Simulation summary

Q: What does r2SCAN on r2SCAN+rVV10 geometries give for an isolated slab with 6 metal-atom layers built from bulk P42/nmc HfO2 in the (001) orientation (indexed on a 3.6 × 3.6 × 5.2 Å cell, with 2 H2O taken up on each face per 25 Å² cell) (remark: not checked against measurements; the film left that phase as it relaxed, and what it became depends on the search)?
A: The excess energy per surface area (mean of both faces, relative to the crystal and free H2O at 0 K) is -0.466 J/m² and the energy relative to the bulk monoclinic (P21/c) phase and free H2O at 0 K is 24.1 meV per cation.

Q: What does PBEsol on r2SCAN+rVV10 geometries give for a free-standing (001) film of 6 cation layers cut from tetragonal (P42/nmc) Hf0.5Zr0.5O2 (indexed on a 3.6 × 3.6 × 5.2 Å cell, Hf and Zr in alternate planes, with 1 HF taken up on each face per 26 Å² cell) (remark: not checked against measurements; the film left that phase as it relaxed, and what it became depends on the search)?
A: The excess energy per surface area (mean of both faces, relative to the crystal and free HF at 0 K) is -0.097 J/m², the energy relative to the bulk monoclinic (P21/c) phase and free HF at 0 K is 80.8 meV per cation and the energy change from the bare film (per HF taken up, negative if favorable) is -2.387 eV.

Task: estimate the HSE06 on r2SCAN+rVV10 geometries result for a free-standing (101) film of 3 cation layers cut from polar orthorhombic (Pca21) ZrO2 (polar axis c, bare, faces named by its polarization as cut) (remark: not checked against measurements; the film left that phase as it relaxed, and what it became depends on the search).
Answer: excess energy per surface area (mean of both faces, relative to the crystal) 1.441 J/m², energy relative to the bulk monoclinic (P21/c) phase 1174.4 meV per cation and vacuum level at the polarization's positive face minus that at its negative face 0.00 eV